Calculated properties

crystal & system & theory & remark & stable charge state across the band gap of monolayer MoS$_{2}$ [e] \\
\hline
S_O near the a-SiO$_{2}$/monolayer MoS$_{2}$ interface & 2.5 Å into the amorphous SiO2 from interface 2, at a site bonded to 2 Si & HISS & one site in one model; shallow levels aren't counted & 0.00 \\
an O dangling bond (backed by three Hf) with Cl in place of the O near the interface of amorphous HfO2 on monolayer MoS2 & 1.5 Å into the amorphous HfO2 from interface 2 & HISS & one site in one model; shallow levels aren't counted & 0.00 \\